Simulation summary

At the r2SCAN+SOC level, ScYPtGa (space group Amm2, No. 38) shows a formation energy of -1.00 eV per atom.
According to N12, YTi₂InC (space group P4/mmm, No. 123) has a lowest optical phonon at the zone centre (negative if imaginary) of 90.51 cm⁻¹.
At the TM level, cubic perovskite SrSiO₃ (-1.5% strain applied along the [110] axis) shows a calculated band gap of 3.09 eV.
At the HISS level, Ba₄CoCuO₆ (space group C2/m, No. 12) shows a volume of 17.3 Å³ per atom.
At the AM05 level, ZrZn₆ (space group Fm-3m, No. 225) shows a bulk modulus of 74 GPa.
According to r2SCAN+SOC, Sr₂Y₂AgAuSe₆ (space group Amm2, No. 38) has a calculated smallest direct gap of 1.839 eV.
At the AM05 level, ZrVW (space group P4/nmm, No. 129) shows a calculated band gap of 0.00 eV.
According to hybrid DFT (HSE06), Cd₂SSe (space group I4₁/amd, No. 141) (at 2 gigapascals) (remark: without LO-TO splitting) has a highest zone-center phonon of 250 cm⁻¹.
At the hybrid DFT (HSE06) level, NiPtAl₂ (space group Fm-3m, No. 225) shows a calculated band gap of 0.00 eV.
According to DFT (PBEsol), BaPtAuIn (space group R3m, No. 160) has a calculated band gap of 0.00 eV.
At the PBEsol+SOC level, FrLiHgS₂ (space group I-4m2, No. 119) shows a calculated smallest direct gap of 1.017 eV.
According to DFT (r2SCAN), Ti₃Pt₃Ge₂Sn (space group I-4m2, No. 119) has a volume of 18.3 Å³ per atom.